| crystal | space group | system | theory | remark | result |
|---|---|---|---|---|---|
| AlHf₄TiC₂ | P6̄m2 | - | r²SCAN | - | mean atomic volume 16.7 Å³/atom |
| Ti₃BC₃ | P4/mmm | on the lattice of Sc3BC3 | BLYP | - | N(E) within ~0.2 eV of EF 0.434 states/eV per atom |
| M'-LuTaO4 | P2/c | +1.2% biaxial strain in the (100) plane | r²SCAN | - | strain energy per atom 2.567 meV/atom; mean in-plane stress σ∥ (positive = tensile) 2.718 GPa |
| AgPdLu₂ | P4/mmm | - | rev-vdW-DF2 | doubtful | mean Fermi speed 5.538 10⁵ m/s |
| YNi3Cu2 | P6/mmm | - | SevenNet-l3i5 (machine-learned potential) | - | G_Hill 49.54 GPa; polycrystalline Young's modulus (Hill) 132.3 GPa; C11 210.3 GPa; C12 107.1 GPa; C13 88.00 GPa; C33 219.9 GPa |
| CoCaPH | R3̄m | - | SevenNet-l3i5 (machine-learned potential) | - | C44 30.02 GPa; polycrystalline Poisson's ratio ν (Hill average) 0.341; vL (polycrystal) 5.601 km/s; aggregate shear-wave velocity VS 2.750 km/s; Debye temperature (elastic) 373.8 K |
| Pb4S3O5 | P1 | - | rev-vdW-DF2 | doubtful: it includes the strain energy of another functional's geometry | PbO₂–PbS₂ mixing energy (Pbcn endmembers as reference) 234.2 meV/atom |
| Al₂GaBN₄ | I4̄2m | -1% biaxial strain in the (001) plane | PBEsol | - | strain energy per atom 2.192 meV/atom; mean in-plane stress σ∥ (positive = tensile) -3.690 GPa |
| SnZn₄SiO₈ | F4̄3m | - | optB86b-vdW | - | mean atomic volume 10.8 Å³/atom |
| Ga2Al2PAs3 | Pmm2 | - | r²SCAN | - | mean atomic volume 22.2 Å³/atom |
| zinc-blende BeS | F4̄3m | at 3 GPa | r²SCAN | - | mean atomic volume 14.0 Å³/atom |
| PtCaN | P4/mmm | - | rev-vdW-DF2 | - | lowest zone-center optical phonon frequency (negative if imaginary) 140.3 cm^-1 |